Calculated properties

According to r2SCAN+rVV10, the reaction O-H* + Ru(C6H6)(chd) → O-Ru(C6H6)(chd·H)* (Ru(C6H6)(chd) = (benzene)(1,3-cyclohexadiene)ruthenium) on model SiOCH: methylated a-SiO2, 2.8 Si-CH3 nm⁻², 1.4 OH nm⁻² (1.45 nm² cell) (remark: not checked against measurements; one patch of a glass that a learned potential made; the slab may have a lower form) has a reaction energy (from the separated reactants to the adsorbed products) of -0.76 eV.
At the r2SCAN meta-GGA level, an O atom (bonded to 2 In and 2 Zn; 3.45 Å from the defect) at interstitial H (charge -1; as H on metal; nearest metals Zn at 1.7 Å, In at 1.8 Å, Zn at 2.6 Å, Zn at 3.1 Å and Ga at 3.2 Å) in amorphous In-Ga-Zn oxide (In:Ga:Zn = 5:1:3) (remark: not checked against measurements; a learned potential made the glass; usually not the lowest form at this charge; without the cell's charged background, about 0.2 eV higher per unit of positive charge; with the core hole its sign may differ) shows an initial-state O 1s binding-energy shift (relative to its element's mean in the defect-free film) of 0.19 eV and an initial-state O 1s binding-energy shift (relative to the same atom without the defect) of 0.12 eV.
At the r2SCAN+rVV10 level, the reaction Al-O + HCl → Al-Cl + H-O of one molecule with one Al-O bond in amorphous Al2O3 network (at one 1.76 Å bond picked for a low product, with the attacked Al bonded to 4 O, and the leaving O to 3 Al at angles of 97° and 128° to the bond, in the product) (remark: a learned potential made the glass; other bonds change too; the molecule splits at another bond first; the attacked bond doesn't fully break) shows a Bader charge of the attacked Al of 2.51 e, a Bader charge of the leaving O of -1.52 e, a Bader charge of the molecule's Cl of -0.84 e and a Bader charge of the transferred H of 0.65 e.
At the scalar-relativistic PBE0 level, an isolated pair of neutral C and Br atoms (lowest electronic state found, head-on collision, by centre-of-mass energy) (remark: not checked against measurements) shows a distance of closest approach (at 1000 eV) of 0.3807 Å and a distance of closest approach (at 3000 eV) of 0.2336 Å.
According to B3LYP-D4/C-PCM, the first transition state in the aqueous cleavage of the Si-O bond of Si(C2H5)(OH)2-OSiH3 (a cluster model of a low-k film or a silane's monolayer) by H3PO4 (3 further explicit waters, etchant at 1 mol/L, associative path; at this point: Si-O forms and H transfer) has a Si-O distance (bond to the leaving group) of 1.632 Å, a magnitude of the imaginary frequency of 118 cm-1, a Si-O distance (forming bond) of 2.352 Å and an angle between the forming bond and the bond to the leaving group of 82 degrees.
At the HSE06 hybrid DFT level, a stack of Si3N4 on the polar faces of GaN (interface 2, the N face, (000-1), of GaN against Si3N4) (remark: one small model of the interface; this method missed its lab check) shows a valence band offset (VBM of GaN less that of amorphous Si3N4) of -0.28 eV and a conduction band offset (CBM of amorphous Si3N4 less that of GaN) of 1.52 eV.
According to HSE06 hybrid DFT, a Si dangling bond (backed by one Ge, one O and one Si) with added S near the interface of HfO2/SiO2 on Si0.75Ge0.25(001) strained to Si (0.6 Å into the Si0.75Ge0.25 from interface 1, the upper (001) face of Si0.75Ge0.25 against SiO2) (remark: one site in one model; the site was built around H, so may be tight; a lower structure may be missing; not checked against measurements) has a binding energy (positive if bound) relative to a free S atom (charge 0 before and after) of 3.44 eV, a binding energy (positive if bound) relative to a free S atom (charge -1 before and after) of 4.32 eV, a binding energy (positive if bound) relative to a free S atom (Fermi level at mid-gap of Si0.75Ge0.25) of 3.64 eV and a binding energy (positive if bound) relative to a free S atom (Fermi level at the CBM of Si0.75Ge0.25) of 4.10 eV.
In the lab, Mo (Im-3m) shows a work function of 4.55 eV (zero-temperature intercept of linear fit in T). At the r2SCAN+rVV10 on rescaled PBEsol geometries level, the (901) surface of Mo [Im-3m] (unreconstructed, vicinal to (100)) (remark: not checked against measurements) shows a work function of 3.92 eV.
At the DFT (PBEsol) level, the point defect C_{Si} in ZrSi (zirconium silicide) [Cmcm, No. 63] (remark: not checked against measurements) shows a formation energy relative to that of C's most stable site (extreme Zr-rich limit, where a native defect costs no energy) of 0.00 eV, a formation energy relative to that of C's most stable site (extreme Si-rich limit, where a native defect costs no energy) of 1.76 eV and a formation energy relative to that of C's most stable site (chemical potentials midway between their two extremes) of 0.00 eV.
According to HSE06 on r2SCAN geometries, a Ga atom (bonded to 5 O; to 4 O without the defect; 3.78 Å from the defect) at an O vacancy (charge 0; the missing O was bonded to 2 In and 1 Zn; nearest metals In at 1.6 Å, In at 1.7 Å, Zn at 2.2 Å, Ga at 3.2 Å and Zn at 3.3 Å) in low-density a-InGaZnO4 model with ρ = 5.24 g·cm⁻³ (remark: such values missed their lab check; a learned potential made the glass) has a quadrupole coupling C_Q of ⁷¹Ga of 19.0 MHz.
At the a collision-limit estimate on ωB97M-V//PBE0-D3(BJ) level, the gas-phase reaction W(NtBu)2Cl2 → W(NtBu)2Cl + Cl (remark: not checked against measurements) shows a log10 of an upper bound on the high-pressure rate constant in s⁻¹ (200 °C) of -30.0, a log10 of an upper bound on the high-pressure rate constant in s⁻¹ (300 °C) of -21.6 and a log10 of an upper bound on the high-pressure rate constant in s⁻¹ (400 °C) of -15.8.
At the RPBE ΔSCF on r2SCAN+rVV10 geometries level, a surface Ti atom (bonded to 7 Si, and to Cl of the adsorbate; 0.1 Å above the adsorbate-free surface's top heavy atom) beside reacted AlCl3 (inserted into a surface bond) on clean C54 TiSi2(001) surface (coverage 0.64 per nm²) (remark: its lab check passed, but had no case like this; the thin slab distorts; the surface is metastable, as it has a lower form; its calibration, in a metal, may not carry over; other products may be lower) shows a core-level Ti 2p3/2 binding energy (from the Fermi level, calibrated to one measured line) of 454.01 eV.
According to RPBE, a single Mo atom adsorbed on the Co(0001) surface at 1/4 ML N coverage (remark: the same calculation in r2SCAN+rVV10 missed its lab check on metal adatoms; the adatom is metastable, as it's lower once it enters or rearranges the surface; the added element's arrangement is assumed) has an adsorption energy from the free atom (negative if bound) of -4.891 eV.
According to PBE0-D3(BJ), gaseous IrBr3 (remark: a ground state's spin is unsure) has a dipole moment of 0.68 D, a HOMO energy of -7.28 eV, a calculated HOMO-LUMO gap of 2.72 eV, a zero-point energy of 6.2 kJ/mol, a standard entropy at 298 K of 382 J/(mol K) and a harmonic wavenumber of the strongest infrared band of 297 cm-1.
At the HSE06-D3(BJ) on r2SCAN+rVV10 geometries level, a stack of two oppositely oriented HfSe2 monolayers in the AbC CbA arrangement (under a vertical pressure of 1 GPa, sites lettered from the bottom, anions in capitals) (remark: not checked against measurements; sensitive to the layer spacing, which this method didn't relax) shows an energy (enthalpy) relative to AbC AcB stacking of 151.07 meV per unit cell.
According to ωB97M-V//ωB97X-D3(BJ), the gas-phase ion-pair formation e⁻ + ZnEt(SH) → ZnEt⁺ + SH⁻ + e⁻ (remark: not checked against measurements) has a thermochemical threshold energy at 0 K of 8.38 eV.
According to rev-vdW-DF2, the reaction cyclo[C(CHCH3)CHCHCHCH]* → cyclo[C(CHCH2)CHCHCHCH]* + H* on Al/Co-terminated CoAl(110) (remark: this method missed its lab check) has an activation barrier from the adsorbed reactant of 0.26 eV and an energy of the transition state relative to the gas-phase reactant of -2.14 eV.
According to rev-vdW-DF2, the reaction Ta(CH3)3Cl2(g) + 6 SiH3Cl(g) → TaSi2(s) + 3 SiH2Cl2(g) + SiCl2(g) + 9/2 H2(g) + 3 CH4(g) (remark: this method missed its lab check, putting depositions too far uphill) has an electronic reaction energy of -3.11 eV, a reaction free energy with each gas at 1 bar (200 °C) of -5.20 eV, a reaction free energy with each gas at 1 bar (300 °C) of -5.63 eV and a reaction free energy with each gas at 1 bar (400 °C) of -6.07 eV.
At the RPBE//r2SCAN+rVV10 level, the etch step (*Si)2(*SiH)SiH + Cl2(g) → (*Si)2SiHCl + *SiHCl (Cl2 breaking the Si-Si dimer bond) on Si(100)-(2×1):H with one H on each dimer atom (1.18 nm² cell) (remark: r2SCAN+rVV10 missed its lab check on barriers; a lower path may exist) shows an activation barrier (from the adsorbed state) of 0.35 eV, a transition-state energy (relative to the separated reactants) of 0.50 eV, a reverse barrier of 3.10 eV and an overall barrier (largest rise from any state to a later one) of 0.50 eV.
At the harmonic transition-state theory on r2SCAN+rVV10//rev-vdW-DF2 level, the reaction BHOCH(CH2N(CH3)2)(CH3)* → dmap* + BH* on Ni(111) (dmap: 1-dimethylamino-2-propoxide) (remark: the same calculation in rev-vdW-DF2 missed its lab check on barriers) shows a log10 of the forward rate constant in s⁻¹ (200 °C) of 0.5, a log10 of the forward rate constant in s⁻¹ (300 °C) of 2.6, a log10 of the forward rate constant in s⁻¹ (400 °C) of 4.2 and a log10 of the backward rate constant in s⁻¹ (300 °C, per site at unit coverages) of 5.6.
At the PW6B95-D3(BJ)//ωB97X-D3(BJ) level, the exchange reaction InF3(g) + BH3(g) → InHF2(g) + BH2F(g) (remark: not checked against measurements) shows a reaction enthalpy at 298 K of -139.0 kJ/mol.
According to scalar-relativistic Hartree-Fock, an isolated neutral Na–Ni atom pair (lowest electronic state found, relative to the separate atoms) (remark: not checked against measurements) has an interaction energy (1.6 Å apart) of 5.853 eV, an interaction energy (1.8 Å apart) of 3.705 eV, an interaction energy (2 Å apart) of 2.533 eV and an interaction energy (2.2 Å apart) of 1.552 eV.
According to r2SCAN+rVV10, free-standing rs-MgO(210) (bulk space group Fm-3m, thickness of 14 cation layers) (bare) (remark: not checked against measurements) has a mean bond length in cation layer 1 (counted from the surface, mean of both faces) of 2.033 Å, a mean bond length in cation layer 2 (counted from the surface, mean of both faces) of 2.044 Å, a mean bond length in cation layer 3 (counted from the surface, mean of both faces) of 2.093 Å, a mean bond length in cation layer 4 (counted from the surface, mean of both faces) of 2.089 Å, a mean bond length in cation layer 5 (counted from the surface, mean of both faces) of 2.102 Å and a mean bond length in cation layer 6 (counted from the surface, mean of both faces) of 2.087 Å.
According to r2SCAN+rVV10, polar orthorhombic (Pca21) ZrO2 with Ga on 12.5% of the cation sites and F on 6.25% of the anion sites (stress-free, one quasi-random Zr28Ga4O60F4 cell) has a density of 5.934 g/cm³ and an effective polar phonon frequency of 266 cm-1.
At the DFT-LDA level, tetragonal (P42/nmc) Hf0.5Zr0.5O2 (clamped to the polar phase's (011) plane at -2% biaxial strain, in its own lowest orientation, one quasi-random Hf16Zr16O64 cell) (remark: the same calculation in r2SCAN+rVV10 missed its lab check; functionals disagree widely) shows a mean static permittivity (at fixed strain) of 54.2, a static permittivity normal to the film (at fixed strain, with its fourfold axis in the film's plane) of 105.9, a lowest principal static permittivity (at fixed strain) of 19.4, a middle principal static permittivity (at fixed strain) of 37.4 and a highest principal static permittivity (at fixed strain) of 105.9.
According to optB88-vdW//r2SCAN+rVV10, the reaction [C2H3O2]* + MoCl5 → Cl* + [C2H3O2]MoCl4* at a full inhibitor layer of acetic acid (bound by AcOH → C2H3O2* + ½ H2; 5.6 per nm²) on TiN(100) (clean surface) (1.78 nm² cell) (remark: not checked against measurements; from a constrained structure, not a true saddle; the adsorbed precursor is ionized, so this holds only at about one per cell) has an activation barrier (from the adsorbed state) of 0.81 eV.
According to r2SCAN-D4//ωB97X-D3(BJ), the gas-phase protolysis RuCp2 + HI → RuCpI + CpH (remark: the same calculation in ωB97M-V missed its lab check on transition metals' reaction enthalpies) has a reaction enthalpy at 298 K of 167.0 kJ/mol.
According to PBEsol on r2SCAN+rVV10 geometries, a short-circuited Mo(110)/Hf0.5Zr0.5O2(001)/Mo(110) capacitor with a polar Pca2_1 film (8 cation planes thick, ordered alloy, bcc Mo strained to fit the film, abrupt single-domain model, polarization counted from cubic fluorite, with 1 O added for each outermost cation at its top interface, polarized away from the top interface) (remark: the same calculation in HSE06 missed its lab check) has an electron barrier (interface that the polarization points away from) of 1.62 eV, an electron barrier (interface that the polarization points toward) of 1.16 eV, a hole barrier (interface that the polarization points away from) of 2.41 eV and a hole barrier (interface that the polarization points toward) of 2.87 eV.
At the rev-vdW-DF2 level, a coherently strained Re film on bare cubic TaN(100) (remark: the same calculation in r2SCAN+rVV10 missed its lab check on wetting; depends on the slab's thickness, as the crystal is unstable; includes a change of the substrate itself; a form with a torn or sheared substrate is lower; a soft, vacancy-free slab, unlike the real crystal; the slab's layers can slide, which moves energies by 0.2 eV) shows an energy per atom to add monolayer 2 from the unstrained bulk metal of -0.50 eV.
According to CCSD(T)//ωB97X-D3(BJ), gaseous RhHCl (name: chlorohydridorhodium) (remark: not checked against measurements; not a one-electron transition, so may not be a spectrum's first strong band) has an anion vertical detachment energy of 3.05 eV.
At the r2SCAN+rVV10 level, wurtzite AlN containing 8.33 at.% boron relative to total cations ((0001) film at -2% biaxial strain, one quasi-random Al44B4N48 cell) shows an effective coordination number of Al of 4.0, a mean bond length of Al of 1.864 Å, an effective coordination number of B of 3.9, a mean bond length of B of 1.641 Å, an effective coordination number of N of 3.8 and a mean bond length of N of 1.831 Å.
According to r2SCAN + SOC, Lu3Ni6Si2 [Im-3m] (r2SCAN structure) has a ballistic conductance per area (across the (001) plane) of 0.136 ×10¹⁵ S/m², a ballistic conductance per area (across the (110) plane) of 0.136 ×10¹⁵ S/m² and a ballistic conductance per area (across the (111) plane) of 0.138 ×10¹⁵ S/m².